Simulation summary

* CaGaAlSe₄ (Cmcm): PBEsol (remark: doubtful) mean electronic relative permittivity 6.247, long-wavelength refractive index (mean over directions) 2.499
* KBrCl2 (R-3m), +4.5% shear strain between [1-100] and [0001]: AM05 mean electronic relative permittivity 2.587, long-wavelength refractive index (mean over directions) 1.608
* CsKRbIrH₆ (F-43m): r2SCAN mean electronic relative permittivity 3.275, long-wavelength refractive index (mean over directions) 1.810, birefringence (extraordinary less ordinary index) 0.000
* Cd₆SeTe₅ (R3): r2SCAN+D3(BJ) (remark: doubtful) mean electronic relative permittivity 7.219, long-wavelength refractive index (mean over directions) 2.687
* KAuC₂ (P4/mmm): PBEsol+D3(BJ) mean electronic relative permittivity 4.113, long-wavelength refractive index (mean over directions) 2.028, birefringence (extraordinary less ordinary index) 0.894
* MgGaAlSeSTe₂ (P1), +0.5% biaxial strain in the (010) plane: r2SCAN+D4 mean electronic relative permittivity 6.010, long-wavelength refractive index (mean over directions) 2.451
* La₂Cl₃I₃ (P-6): LDA mean electronic relative permittivity 5.116, long-wavelength refractive index (mean over directions) 2.262, birefringence (extraordinary less ordinary index) 0.056
* Ca₂LaNbO₆ (I4/m): r2SCAN mean electronic relative permittivity 4.375, long-wavelength refractive index (mean over directions) 2.091, birefringence (extraordinary less ordinary index) 0.036